Interstitial F in Sr2Pt4Si2As in I-4m2 was studied in r2SCAN meta-GGA (remark: with the framework broken), where its binding energy of one added F atom equals 2.95 eV.

Within r2SCAN meta-GGA, F in an interstitial position in MnFe₄Si₃ in Amm2 is found to have a binding energy of one added F atom of 0.79 eV, a volume that one added F atom takes up of 6.2 Å³ and a change of the cell's net moment with one F atom added of -2.15 μB.